First-principles data

amorphous In-Zn-O with In:Zn = 2:1, O atom (bonded to 1 In and 3 Zn; 2.97 Å from the defect) at an O vacancy holding one H (charge +1; as H on metal; the missing O was bonded to 2 In and 2 Zn; nearest metals In at 2.1 Å, Zn at 2.2 Å, Zn at 2.6 Å, In at 2.6 Å and Zn at 3.3 Å) by r2SCAN meta-GGA (remark: not checked against measurements; a learned potential made the glass; without the cell's charged background, about 0.2 eV higher per unit of positive charge; with the core hole its sign may differ) → initial-state ΔBE(O 1s) vs. the O mean in the defect-free film -0.22 eV, initial-state oxygen 1s core-electron binding energy minus that of the same atom without the defect 0.01 eV
Ir (iridium) (Fm-3m), fully relaxed (110)[001] shear deformation by RPBE (remark: not checked against measurements; in r2SCAN an instability sets in before the peak) → critical engineering shear strain at the stress peak 24.5 %
dissociative electron attachment to gas-phase H2NO yielding H⁻ and HNO by B2GP-PLYP-D3(BJ)//ωB97X-D3(BJ) (remark: not checked against measurements) → thermochemical threshold at 0 K 2.23 eV
gas-phase dissociation GeCl4(NH3)⁺ (in loosely held pieces) → GeCl3(NH3)⁺ + Cl by ωB97M-V//ωB97X-D3(BJ) (remark: not checked against measurements; DFT may falsely share the charge between the ion's pieces) → 0 K dissociation energy 0.31 eV
gas-phase silylation Si(CH3)3(N(CH3)2) + Si2H6 → CH3Si(CH3)2SiH3 + SiH3N(CH3)2 by PW6B95-D3(BJ)//ωB97X-D3(BJ) (remark: not checked against measurements) → heat of reaction ΔH at 298 K 13.7 kJ mol⁻¹
gaseous TiFCl3⁺, doublet, cation of: trichlorofluorotitanium by ωB97X-D3(BJ) → maximum Cl–Ti–F valence angle 117 °
zincblende boron arsenide, Mg interstitial, q = +2, n_def = 1 × 10²⁰ cm⁻³, no scattering by free carriers by HSE06 (partly with r²SCAN force constants) + T-matrix and Boltzmann transport (remark: the same calculation in r2SCAN missed its lab check on dopants that give free carriers; from a small supercell, whose images affect the defect strongly) → average rate of phonon scattering by defects at 1.5 THz from bond-stiffness changes alone 0.091 ns⁻¹, average rate of phonon scattering by defects at 2 THz from bond-stiffness changes alone 0.31 ns⁻¹, average rate of phonon scattering by defects at 3 THz from bond-stiffness changes alone 2.0 ns⁻¹, average rate of phonon scattering by defects at 4 THz from bond-stiffness changes alone 12 ns⁻¹, average rate of phonon scattering by defects at 6 THz from bond-stiffness changes alone 85 ns⁻¹, average rate of phonon scattering by defects at 8 THz from bond-stiffness changes alone 89 ns⁻¹
perovskite (SrHfO3)_8 cell with Mg occupying 1 and Ta occupying 2 of the Hf positions, lowest-energy configuration found, zero stress, space group P-1, pseudocubic axes with a ≤ b ≤ c by DFT (PBEsol) (remark: the same calculation in PBEsol on the r2SCAN+rVV10 structure missed its lab check) → clamped-ion permittivity ε∞,a 4.49, bb component of the electronic dielectric tensor 4.46, clamped-ion dielectric constant in the c direction 4.48
gas-phase reaction SiH3(NSi2H6) → SiH2(NSi2H6) + H, NSi2H6: disilylamido by a collision-limit estimate on CCSD(T)//PBE0-D3(BJ) (remark: not checked against measurements) → upper-bound log10 k(p→∞) at 200 °C, with k in s⁻¹ -24.7, upper-bound log10 k(p→∞) at 300 °C, with k in s⁻¹ -17.3, upper-bound log10 k(p→∞) at 400 °C, with k in s⁻¹ -12.1
Co(CO)_ads on cobalt (0001) by r²SCAN+rVV10//rev-vdW-DF2 (remark: the same calculation in rev-vdW-DF2 missed its lab check) → formation energy relative to Co(s), CH4(g), H2O(g) and H2(g) 2.40 eV
zincblende SiGe (F-43m), Si monovacancy adjacent to a B atom occupying a Ge lattice site, an ordered alloy, charge -1, spin 1, about C3v symmetry, nucleus: Si with 4 Ge at 2.40 to 2.41 Å, 6.17 Å from the atom with the most spin, mean of 3 alike by HSE06 hybrid DFT (remark: the ground state is unsure; the isotropic part lacks core polarization) → ²⁹Si Fermi contact term -4.84 MHz, anisotropic part b of the silicon-29 hyperfine interaction (where A∥ = a + 2b) -0.69 MHz
aluminum impurity at the CSL Σ5 (310)[001] symmetric tilt boundary in fcc copper, replacing copper 1.6 Å from the grain-boundary plane, one solute atom for every 0.81 nm² by r2SCAN meta-GGA (remark: this method missed its lab check) → impurity segregation energy with respect to the substitutional position in bulk Cu (negative = attractive) -0.03 eV
Al3Sc (scandium trialuminide) (Pm-3m), La atom occupying an Al lattice site by optB86b-vdW on r²SCAN geometries (remark: not checked against measurements) → La impurity formation energy, referenced to bulk La and bulk Al 2.83 eV
amorphous SiO2 with 4.1 OH per 100 Å² of surface, reaction [C2H3O2]* + HfCp2Me2 → Me* + [C2H3O2]Hf(C5H5)2Me (HfCp2Me2 = bis(cyclopentadienyl)dimethylhafnium) at a full inhibitor layer of acetic acid (bound by AcOH + OH* → C2H3O2* + H2O; 3.4 per nm²), 1.45 nm² supercell, gas pressure 10 Pa by transition-state theory on rev-vdW-DF2//r²SCAN+rVV10 (remark: not checked against measurements; one patch of a glass that a learned potential made; the separated products may be too high; the slab has a lower form; with estimated vibrations) → EA (Arrhenius) for volatile product desorption at 250 °C 0.64 eV, common logarithm of k_des in s⁻¹ for the volatile product at 250 °C 12.9
NiCl2(10-14) facet, reaction Ni* + THF(g) → Ni(THF)* at a top Ni atom (originally bonded to 5 Cl), in-plane supercell area: 1.44 nm2 by rev-vdW-DF2//r²SCAN+rVV10 (remark: not checked against measurements) → reaction energy of ligand uptake -0.92 eV
GeHF2Cl⁻(g) → GeF2Cl⁻(g) + H(g) by ωB97M-V//ωB97X-D3(BJ) (remark: not checked against measurements) → 0 K dissociation energy 0.64 eV
polar Pca2₁ ZrO2 with cation-site fractions of 3.12% Y and 3.12% Nb, σ = 0, Zr30YNbO64 SQS (one configuration), homogeneous P reversal through P4_2/nmc by DFT (PBEsol) (remark: not checked against measurements) → polarization switching barrier 37.1 meV per formula unit, energy of the switched state relative to the initial state, with the dopant sites unchanged -1.7 meV per formula unit, half the switched polarization along c 54.1 μC cm⁻²
near-interface Ge dangling bond (back bonds: 2 Ge, 1 O) in Al2O3 on Ge(001), 0.9 Å into the Ge from interface 1, the upper (001) face of Ge against Al2O3, total charge 0, reaction: Ge• + H2 → Ge-H + H by r2SCAN meta-GGA (remark: one path at one site in one model; the released atom ends up bonded, not free; not checked against measurements) → energy of the initial state with respect to the neutral dangling bond plus free H2 0.03 eV, energy of the transition state with respect to the neutral dangling bond plus free H2 0.67 eV, ΔE_rxn (separated reactants → separated products) 1.55 eV
the gas-phase reaction Ru(CO)3 → Ru(CO)2 + CO by PBE0-D3(BJ) (remark: this method missed its lab check; a ground state's spin is unsure) → bond-breaking enthalpy at 298 K 173.7 kJ mol⁻¹, reaction entropy at a temperature of 298 K and a pressure of 1 bar 142 J/(mol K)
arsenic–antimony neutral-atom pair in isolation, lowest-energy electronic solution found by scalar-relativistic r²SCAN → ΔE from the lowest to the next-lowest electronic configuration found at R = 0.3 Å 0.29 eV, ΔE from the lowest to the next-lowest electronic configuration found at R = 0.4 Å 0.22 eV, ΔE from the lowest to the next-lowest electronic configuration found at R = 0.45 Å 0.67 eV, ΔE from the lowest to the next-lowest electronic configuration found at R = 0.5 Å 0.72 eV, ΔE from the lowest to the next-lowest electronic configuration found at R = 0.6 Å 0.09 eV, ΔE from the lowest to the next-lowest electronic configuration found at R = 0.7 Å 0.16 eV
a-In–Ga–Zn–O with cation ratio In:Ga:Zn = 10:1:1, O atom (bonded to 3 In and 1 Ga; to 2 In and 1 Ga without the defect; 2.49 Å from the defect) at interstitial H (charge -1; as H on metal; nearest metals Zn at 1.8 Å, In at 2.0 Å, In at 2.1 Å, Zn at 3.2 Å and In at 3.3 Å) by HSE06 on r²SCAN geometries (remark: such values missed their lab check; a learned potential made the glass; usually not the lowest form at this charge) → C_Q(¹⁷O) 2.20 MHz
MgSiO3 glass, reaction Mg-O + HF → Mg-F + H-O of one molecule with one Mg-O bond, at a representative 2.35 Å Mg–O bond, with the attacked Mg coordinated by 6 O, and the leaving O by 1 Si and 3 Mg at 79°, 113° and 126° to that bond by rev-vdW-DF2 on r²SCAN+rVV10 geometries (remark: the same calculation in r2SCAN+rVV10 missed its lab check on reaction energies; a learned potential made the glass; other bonds change too; the search is unsure in glasses with a metal; the molecule falls apart with no barrier) → energy of reaction from the separated gas molecule and glass, negative when energetically favored -0.33 eV
MoH2(cyclo[CCHCHCHCH])Cp adsorbed on Si-terminated Mo5Si3(110) by RPBE//rev-vdW-DF2 (remark: the same calculation in rev-vdW-DF2 missed its lab check) → formation energy referenced to solid Mo and gas-phase CH4 and H2 13.11 eV
low-density amorphous InGaZnO4 (5.53 g/cm³), O atom (bonded to 1 Ga and 2 Zn; 2.52 Å from the defect) at an O vacancy holding two H (charge +2; as one H on metal and a hydroxyl; the missing O was bonded to 2 In and 2 Zn; nearest metals In at 1.9 Å, In at 2.1 Å, Zn at 2.4 Å, Zn at 3.1 Å and Ga at 3.6 Å) by HSE06 on r²SCAN geometries (remark: such values missed their lab check; a learned potential made the glass) → C_Q(¹⁷O) 4.80 MHz